Simulation summary

## trigonal CoInTeO6 in P312, #149
r²SCAN and r²SCAN+U results
remark: signs depend on the cell's orientation
ionic contribution to the clamped EO tensor element r22: 0.15 pm/V
ionic contribution to the clamped EO tensor element r41: -0.19 pm/V

## orthorhombic NaInBr4 in P2_12_12_1, #19
r²SCAN and r²SCAN+rVV10 results
remark: signs depend on the cell's orientation
ionic contribution to the clamped EO tensor element r63: -1.14 pm/V
ionic contribution to the clamped EO tensor element r41: 0.47 pm/V
ionic contribution to the clamped EO tensor element r52: -0.80 pm/V